Calculated properties

With r2SCAN, we obtain for Si: the Si(001) surface with 1 Ge, 1 O, 1 Si and 3 H added, structure c1d3f7 a net change in energy since the start of -4.53 eV.